Computed values

1. trigonal Nb2NiSr3O9 (P-3c1), face: (1 0 4): DFT-r2SCAN A({104})/A_total from the Wulff construction 39 %